The reaction Sc-O + H2O → Sc-OH + H-O of one molecule with one Sc-O bond in amorphous Sc2O3 (at one 2.14 Å bond picked as typical, with the attacked Sc bonded to 6 O, and the leaving O to 4 Sc at angles of 97°, 98° and 118° to the bond, with the molecule beside it, before it reacts) was studied in r2SCAN+rVV10 (remark: a learned potential made the glass; other bonds change too), where its Bader charge of the attacked Sc equals 2.06 e, its Bader charge of the leaving O equals -1.39 e, its Bader charge of the molecule's O equals -1.35 e and its Bader charge of the transferred H equals 0.62 e.